Computed values

optB88-vdW predicts that a P substitutional on S (site 2 of 5) in Sn3Ge2S5Se5 in P1 (1/10 substitution) (remark: doubtful: it includes the strain energy of another functional's geometry) has a substitution energy of 1.81 eV.
HSE12 predicts that the (001) surface of Ni2B in Pnma (film thickness 9.3 Å) has a calculated band gap of 0.00 eV. Experimentally, bulk Ni2B (I4/mcm) has a band gap of 0 eV (metallic, no gap).
HSE06+D3(BJ) gives a Cu substitutional on S (site 1 of 3) in HfS3 in P2_1/m (1/24 substitution) a calculated widest gap near the Fermi level of 1.249 eV and a calculated gap between filled and empty levels of 0.000 eV. In experiments on undoped HfS3 (ZrSe3 type, P21/m), the optical gap is 1.95 eV (diffuse reflectance spectroscopy).
HSE06 gives Sr5Se4Te in I4/m a lattice constant a of 10.05 Å and a lattice constant c of 6.374 Å.
HSE06 gives the (11-20) surface of Y2ZnGa3 in P3m1 (6.5 Å film) a calculated band gap of 0.00 eV.
r²SCAN gives the (10-10) surface of MgHf2Ni4Al in P-3m1 (7.1 Å film) a surface energy of 2.45 J/m².
r²SCAN gives the (100) surface of Sc2BiO in P4/nmm (film thickness 10.5 Å) a mean distance to the nearest neighbour of 2.328 Å, a distance between the film's outermost nuclei of 8.916 Å and a shortest distance between two atoms of 2.025 Å.
HSE06 gives a S substitutional on P in TiPt5P in P4/mmm (1/4 substitution) a density of states within about 0.4 eV of the Fermi level of 0.437 states/eV per atom.
SCAN gives a sheet of Tl2ReBr6 in C2/m (2 layers) (remark: not the ground state) an electron affinity of 4.72 eV.
LDA predicts that Y2Ge3 in Immm (remark: doubtful: it includes the strain energy of another functional's geometry) has a formation energy of -0.83 eV per atom.
HISS predicts that the (101) surface of Sr3Mg2 in P4/mmm (12.3 Å film) (remark: doubtful) has a density of states within about 0.2 eV of the Fermi level of 0.776 states/eV per atom.
SevenNet-0 (machine-learned potential) predicts that a neutral vacant Ni site (site 4 of 4) in RhCoNi4Al6 in Pmm2 (24-atom cell, chemical potentials of the pure elements) has a formation energy of 1.02 eV.
r2SCAN+D3(BJ)-ATM gives the (110) surface of SrZnSn2 in P2_1/m (film thickness 9.8 Å) (remark: doubtful: it includes the strain energy of another functional's geometry) a surface energy of 0.67 J/m².
r²SCAN gives La4Zn4SiGe3 in Imm2 a formation energy of -0.78 eV per atom.
r²SCAN predicts that CsInBr3 in R-3 has a hole mass (harmonic mean over directions) of 0.608 m_e.
TM predicts that a neutral vacant W site (site 3 of 3) in TaVW4Mo2 in P-4m2 (32-atom cell, chemical potentials of the pure elements) (remark: doubtful: it includes the strain energy of another functional's geometry) has a formation energy of 4.35 eV.